Calculated properties

We ran r2SCAN+U on K2CrCl5·H2O (Pnma, orthorhombic) and found that its m_e* along b is 2.4 m₀, its effective electron mass in the a direction is 20 m₀ and its electron effective mass along the c axis is 42 m₀.